Within DFT-PBEsol, the vacancy in Al (aluminium) (space group Fm-3m) (in a larger periodic cell containing 256 sites) (remark: the same calculation in r2SCAN missed its lab check on diffusion in compounds, but not in pure metals) is found to have an E_mig of 0.63 eV.

A Ta vacancy defect in Ta2Si (ditantalum silicide) (space group I4/mcm) was studied in DFT (r2SCAN) (remark: this method missed its lab check on diffusion in compounds), where its migration barrier in the basal plane equals 3.07 eV, its activation energy for diffusion in the basal plane (formation + migration), stoichiometric crystal at 300 °C equals 5.81 eV, its migration energy E_m (∥ c) equals 3.07 eV and its activation energy for diffusion along c (formation + migration), stoichiometric crystal at 300 °C equals 5.81 eV.

diffusion of the Si vacancy in bulk C54 TiSi2 was studied in r2SCAN+rVV10 (remark: the same calculation in r2SCAN missed its lab check), where its E_mig equals 0.41 eV.

Paired Hf and Si vacancies in HfSi (hafnium monosilicide) (space group Pnma) was studied in DFT-PBEsol (remark: the same calculation in r2SCAN missed its lab check on diffusion in compounds; a lower path may exist), where its migration barrier along the a axis equals 2.06 eV, its total activation enthalpy of diffusion along [100], ΔH_f + ΔH_m, at stoichiometry and 300 °C equals 6.17 eV, its migration energy E_m (∥ c) equals 2.06 eV and its activation energy for diffusion along c (formation + migration), stoichiometric crystal at 300 °C equals 6.17 eV.

Within PBEsol on r2SCAN geometries, Al migration by the vacancy mechanism in TaN (space group P-6m2) (on N's site, paired with a vacancy of N) (remark: not checked against measurements; an upper bound; activation energies built on it missed their lab check) is found to have an E_m in the (001) plane of 3.72 eV, an upper limit on the migration energy for diffusion in all three dimensions of 5.69 eV and a peak energy of the highest impurity–vacancy exchange step, measured from the most strongly bound impurity–vacancy pair of 1.16 eV.

Mg diffusing interstitially in HfZrO4 (hafnium zirconate) (space group Pc) (an ordered alloy, path: the lowest for long-range travel along one line, charge +2) was studied in DFT (r2SCAN) (remark: not checked against measurements), where its E_mig equals 2.46 eV.

Au diffusing interstitially in β-trisilicon tetranitride (path: the lowest for long-range travel along one line, charge -1) was studied in hybrid DFT (HSE06) (remark: not checked against measurements), where its E_mig equals 0.17 eV, its migration volume (positive if pressure raises the barrier) equals -0.2 Å3, its rate of change of the diffusion barrier with equibiaxial tensile strain in the (001) plane equals -8 meV/% and its strain sensitivity of the diffusion (migration) barrier, ∂E_m/∂ε, uniaxial stress along [100], tension positive equals -2 meV/%.

Al migration by the vacancy mechanism in V2N (space group P-31m) (on V's site, paired with a vacancy of V) was studied in PBEsol on r2SCAN geometries (remark: not checked against measurements; activation energies built on it missed their lab check), where its E_m in the (001) plane equals 2.72 eV, its upper limit on the migration energy for diffusion in all three dimensions equals 2.89 eV and its peak energy of the highest impurity–vacancy exchange step, measured from the most strongly bound impurity–vacancy pair equals 1.31 eV.

H migration by the interstitial mechanism in wurtzite AlN (space group P63mc) (path: the lowest for long-range travel within one plane, charge +1) was studied in hybrid DFT (HSE06) (remark: not checked against measurements), where its E_mig equals 0.91 eV.

Within DFT (r2SCAN), Pd migration by the vacancy mechanism in hcp Ru (space group P63/mmc) (path: the lowest for long-range travel, on Ru's site, paired with a vacancy of Ru) is found to have an E_mig of 2.43 eV.

Within DFT (r2SCAN), Mo migration by the vacancy mechanism in WC (space group P-6m2) (on W's site, paired with a vacancy of W) (remark: not checked against measurements; activation energies built on it missed their lab check) is found to have an E_m in the (001) plane of 3.99 eV, an upper limit on the migration energy for diffusion in all three dimensions of 4.01 eV and a peak energy of the highest impurity–vacancy exchange step, measured from the most strongly bound impurity–vacancy pair of 3.71 eV.

Within optB86b-vdW on r2SCAN geometries, Ru migration by the vacancy mechanism in Mo2C (space group Pbcn) (on Mo's site, paired with a vacancy of Mo, axes a < c < b) (remark: not checked against measurements; a lower path may be missing; activation energies built on it missed their lab check) is found to have an E_m along [001] of 2.71 eV, an upper bound on the migration barrier within the (010) plane of 2.85 eV, an upper limit on the migration energy for diffusion in all three dimensions of 2.85 eV and a peak energy of the highest impurity–vacancy exchange step, measured from the most strongly bound impurity–vacancy pair of 2.71 eV.

Within PBEsol on r2SCAN geometries, Cu diffusion via vacancies in Ta2N (tantalum heminitride) (space group P-31m) (replacing tantalum, with a tantalum-site vacancy as its partner) (remark: not checked against measurements; activation energies built on it missed their lab check) is found to have an E_m in the (001) plane of 3.28 eV, an upper limit on the migration energy for diffusion in all three dimensions of 3.40 eV and a peak energy of the highest impurity–vacancy exchange step, measured from the most strongly bound impurity–vacancy pair of 3.23 eV.

Mo diffusing interstitially in titanium tantalum nitride (TiTaN2) (space group I41/amd) (ordered phase of the alloy) was studied in DFT (r2SCAN) (remark: not checked against measurements), where its E_m along [100] equals 1.33 eV, its migration energy for three-dimensional diffusion equals 1.51 eV and its formation energy of the highest transition state for Mo migration, referenced to bulk Mo equals 9.55 eV.

diffusion of the Co self-interstitial along the coincidence interface of Si-terminated CoSi2(111) with Si-terminated 3C-SiC(111) (coincidence-site match of 9:13 surface cells, θ = 13.9°, SiC strain 1.5%, 1.5%) was studied in RPBE (remark: the same calculation in r2SCAN missed its lab check; an idealized interface; not relaxed in its magnetic state), where its E_m along [-101] equals 2.26 eV, its E_m along [1-21] equals 2.26 eV, its migration barrier along the easiest direction, referenced to bulk equals -0.07 eV and its migration barrier in the easiest direction minus the bulk's, plus the segregation energy equals 0.04 eV.

He diffusing interstitially in cubic zirconium(III) nitride (path: the lowest for long-range travel) was studied in DFT (r2SCAN) (remark: not checked against measurements), where its E_mig equals 1.04 eV, its migration volume (positive if pressure raises the barrier) equals 2.6 Å3, its rate of change of the diffusion barrier with equibiaxial tensile strain in the (001) plane, lowest value over orientations equals -218 meV/%, its dE_m/dε for in-plane biaxial strain, (001) plane (ε > 0 in tension, max. over orientations) equals 8 meV/%, its min. dE_m/dε over orientations (uniaxial stress ∥ [100], tensile ε > 0) equals -90 meV/% and its upper limit over orientations of the slope of hopping barrier versus tensile strain, uniaxial loading along [100] equals 96 meV/%.

Si_Ir-V_Ir pair in IrSi (iridium monosilicide) (space group Pnma) was studied in DFT (r2SCAN) (remark: this method missed its lab check on diffusion in compounds; the perfect crystal would probably distort at 0 K; a lower path may exist; the crystal distorts easily, so it may depend on the cell), where its migration barrier along the a axis equals 3.33 eV, its b-axis migration barrier equals 2.38 eV, its diffusion barrier along [010] with the lowest metastable state along the pathway as the energy zero equals 1.91 eV and its migration energy E_m (∥ c) equals 3.13 eV.

Vac_Ru migration in RuTi intermetallic (space group Pm-3m) (self-diffusion) was studied in DFT (r2SCAN) (remark: not checked against measurements; an upper bound; activation energies built on it missed their lab check), where its migration energy for three-dimensional diffusion equals 4.31 eV.

diffusion of the Ru vacancy in bulk RuAl was studied in DFT-PBEsol (remark: the same calculation in r2SCAN missed its lab check), where its E_mig equals 2.19 eV.

Within DFT (r2SCAN), an Al vacancy defect in ScAl intermetallic (space group Pm-3m) (remark: this method missed its lab check on diffusion in compounds) is found to have an E_mig of 2.03 eV and a sum of defect formation energy and migration barrier, stoichiometric crystal at 300 °C of 2.97 eV.

Ca diffusing interstitially in diamond cubic elemental silicon (space group Fd-3m) (path: the lowest for long-range travel, charge +2) was studied in DFT (r2SCAN), where its E_mig equals 1.61 eV.

diffusion of the Al self-interstitial along the coincidence interface of NiAl(110) with Ru(0001) (near-coincidence match 8:15, rotated through 30°, Ru layer strained in plane by -0.2% and -2.2%) was studied in DFT-PBEsol (remark: the same calculation in r2SCAN missed its lab check; an idealized interface; the defect's lowest form includes an antisite, and might come apart; may depend on the cell's width), where its E_m along [001] equals 0.70 eV, its E_m along [1-10] equals 0.66 eV, its migration barrier along the easiest direction, referenced to bulk equals 0.33 eV and its migration barrier in the easiest direction minus the bulk's, plus the segregation energy equals -2.70 eV.

Pt_Al-V_Al pair in PtAl2 (platinum dialuminide) (space group Fm-3m) was studied in DFT-PBEsol (remark: the same calculation in r2SCAN missed its lab check on diffusion in compounds; its lowest form is 2 × Al vacancy plus Pt interstitial; a lower path may exist), where its E_mig equals 1.55 eV, its sum of defect formation energy and migration barrier, stoichiometric crystal at 300 °C equals 5.67 eV and its migration energy referenced to the lowest-energy metastable state on the migration path equals 0.85 eV.

Within DFT (r2SCAN), interstitial Al in Al8Mo3 (space group C2/m) (cell with β = 101°) (remark: this method missed its lab check on diffusion in compounds) is found to have a migration barrier along the a axis of 1.25 eV, a total activation enthalpy of diffusion along [100], ΔH_f + ΔH_m, at stoichiometry and 300 °C of 5.32 eV, a b-axis migration barrier of 0.12 eV and a b-axis diffusion activation energy, E_f + E_m, stoichiometric crystal at 300 °C of 4.19 eV.